Computed values

compound  space group  theory  ΔHf [eV atom⁻¹]
SrBi2O4  C2/m, No. 12  r²SCAN+rVV10  -1.90